non-crystalline SiO2 with Si-CH3 groups at 4.1 per nm², recoil ejection of Si from the surface, Si sitting 5.60 Å below the top atom, 4-fold coordinated to substrate O, one run after a 28.22 eV kick straight out along the normal, lateral cell area 1.45 nm², 0 K; r2SCAN molecular dynamics (remark: a learned potential made the glass); change in potential energy ΔU at t = 3.97 fs 3.98 eV; change in potential energy ΔU at t = 8.38 fs 7.22 eV; change in potential energy ΔU at t = 12.32 fs 8.87 eV; change in potential energy ΔU at t = 17.44 fs 12.36 eV; change in potential energy ΔU at t = 23.29 fs 15.45 eV; change in potential energy ΔU at t = 30.13 fs 18.45 eV
bare Ir(111), surface Ir atom (bonded to 9 Ir, and to C and Ru of the adsorbate; 0.2 Å above the adsorbate-free surface's top heavy atom) beside intact adsorbed RuCp2, coverage 0.98 per nm²; r2SCAN on r2SCAN+rVV10 geometries (remark: partly dissociated, with a bond stretched by over 18%; at best metastable, as a reacted form is lower); Q_Bader of Ir (ground state) 0.01 e; net Bader charge of the core-ionized iridium atom, core-hole charge included -0.14 e
gaseous NbCl5(NH3), name: amminepentachloroniobium; G0W0@ωB97X-D3(BJ)//ωB97X-D3(BJ) (remark: not checked against measurements); binding energy of occupied level 13, counted from the highest, with levels of like energy grouped 25.1 eV; binding energy of occupied level 14, counted from the highest, with levels of like energy grouped 29.7 eV
individual Na atom on the (111) surface of Ni; RPBE (remark: the same calculation in r2SCAN+rVV10 missed its lab check on metal adatoms); adatom binding energy relative to the free atom (negative = bound) -2.023 eV
2H-WSe2, point defect Al_i; DD-RSH-CAM (remark: a lower state may be missing; a further charge may be stable; this method missed its lab check); maximum stable charge state 2 e
amorphous In-Ga-Zn oxide (In:Ga:Zn = 1:3:6), Zn atom (bonded to 4 O; 2.67 Å from the defect) at interstitial H (charge -1; as a hydroxyl; nearest metals Zn at 2.2 Å, Zn at 2.4 Å, Ga at 2.4 Å, Zn at 2.7 Å and Zn at 2.8 Å); LAK on r2SCAN geometries (remark: such values missed their lab check; a learned potential made the glass; metals trap two of the electrons, and in HSE06 such forms are almost never as stable as charge +1; includes a lasting rearrangement of the glass); ⁶⁷Zn NQCC (C_Q) -16.2 MHz
a free-standing (001) film of 2 cation layers cut from tetragonal (P42/nmc) ZrO2, indexed on a 3.6 × 3.6 × 5.2 Å cell, with 2 H2O taken up on each face per 26 Å² cell; r2SCAN+rVV10 (remark: not checked against measurements; it may have no barrier to the lower form; only metastable); modulus of the in-plane polar displacement u_IP (cations relative to anions, slab centre) 0.032 Å; unsigned cation–anion polar displacement along the film normal at mid-thickness 0.007 Å
aqueous cleavage of the Zn-O bond of Zn(OH)(H2O)2-OZn(OH)(H2O)2 (a cluster model of an oxide of In, Ga, Zn or Sn, such as IGZO or ITO) by HF with H3O⁺, 3 extra explicit H2O, [preassociated etchant] = 1 M, via initial coordination of the entering group to the metal; B3LYP-D4/C-PCM (remark: this method missed its lab check; the metal has fewer neighbors than in many solids, so may react far more easily than its film; the metal may hold too few waters; ωB97M-V's barriers on metals are below measured ones; forms with a further bridge, which can be much lower, were left out); ΔG at 25 °C from the lower to the upper of the two points defining the ωB97M-V barrier 41.8 kJ mol⁻¹